Simulation summary

formula & space group & system & method & remark & defect formation energy [eV] \\
\hline
Ba$_2$GeBi$_5$ & I4mm, No. 107 & neutral Ge antisite on the Bi site (GeBi) (5-fold site), vs. pure elements, 32 atoms/cell & SevenNet-0 (machine-learned potential) & - & -0.01 \\
ordered PbS$_{0.125}$Se$_{0.375}$Te$_{0.5}$ & R$\bar{3}$m, No. 166 & neutral vacancy on the Pb sublattice (VPb) (next to 3 Se and 3 Te), vs. pure elements, 32 atoms/cell & BEEF-vdW & doubtful: it includes the strain energy of another functional's geometry & 2.02 \\
ordered Mg$_{0.25}$Cd$_{0.5}$Zn$_{0.25}$Se & P$\bar{4}$2m, No. 111 & neutral vacancy on the Se sublattice (VSe), vs. pure elements, 32 atoms/cell & LDA & doubtful: it includes the strain energy of another functional's geometry & 3.16 \\
Mg$_2$NiAg & Fm$\bar{3}$m, No. 225 & neutral vacancy on the Mg sublattice (VMg), vs. pure elements, 32 atoms/cell & r2SCAN & - & 2.05 \\
TiAlV$_2$C$_4$ & P$\bar{1}$, No. 2 & neutral vacancy on the vanadium sublattice (v$_{V}$), vs. pure elements, 32 atoms/cell & PBEsol & - & 7.25 \\
YbHg & Pm$\bar{3}$m, No. 221 & neutral vacancy on the Yb sublattice (VYb), 32-atom host supercell, Yb-rich regime & PBEsol & - & 2.15 \\
InBiO$_4$ & P2/c, No. 13 & neutral vacancy on the O sublattice (VO) (next to 2 Bi and 1 In), vs. pure elements, 24 atoms/cell & SevenNet-l3i5+D3(BJ) (machine-learned potential) & - & 1.72 \\
WMnPd$_{14}$ & P4/mmm, No. 123 & neutral vacancy on the Pd sublattice (VPd) (site 2 of 5), vs. pure elements, 32 atoms/cell & HSE06 & doubtful: it includes the strain energy of another functional's geometry & 1.55 \\